DFT results

Crystal & Symmetry & System & Functional & Result \\
\hline
Nb1 O5 W1 & P-1 & - & r2SCAN & theoretical density 6.89 g/cm^3; E$_{hull}$ (compound itself excluded from the hull) 87 meV per atom; E$_{coh}$ 6.57 eV per atom \\
zincblende zinc(II) selenide & F-43m & O at an interstitial site (O$_{i}$) & the study of a defect (r2SCAN, against HSE06's band edges) & defect formation energy E$_f$ (E$_F$ at midgap, most favorable chemical potentials) 1.80 eV; interstitial formation energy at mid-gap (elemental reference) 0.23 eV \\
TiV2O4 & Fd-3m & - & r2SCAN+U & total magnetic moment per atom 0.00 μB per atom \\
S1 Si1 Te1 & P-1 & - & r2SCAN+rVV10 & atomic volume 29.9 Å³/atom \\